Compound  Case  Functional  Remark  Energy of the final state with respect to the neutral site plus free H2 [eV]
oxygen vacancy near the a-Al2O3/β-Ga2O3(-201) interface  3.1 Å into the amorphous Al2O3 from interface 1, total charge 0, reaction: the O vacancy + H2 → 2 H on its cations  HISS  one path at one site in one model; not checked against measurements  -1.05
regular Hf-O bond near the a-HfO2/a-In2O3 interface  2.0 Å into the amorphous HfO2 from interface 1, total charge 0, reaction: Hf-O + H2 → Hf-H + H-O  r²SCAN+rVV10  one path at one site in one model; an end point may not be fully relaxed; the path dips below its end; the products have a lower arrangement; not checked against measurements  1.30
near-interface oxygen vacancy in a-Al2O3/a-In3GaZn2O8  6.6 Å into the amorphous In3GaZn2O8 from interface 2, total charge 0, reaction: the O vacancy + H2 → 2 H on its cations  HISS  one path at one site in one model; the H2 is bound to the site; an end point may not be fully relaxed; may include a change elsewhere in the stack; not checked against measurements  1.33